compound & symmetry & system & theory & longest distance from Y to its first shell of neighbours [Å] & strain normal to the (001) plane [%] \\
\hline
YBS3 & C2/m & +0.75% biaxial strain in the (001) plane & HSE06 hybrid DFT & 3.029 & -0.727 \\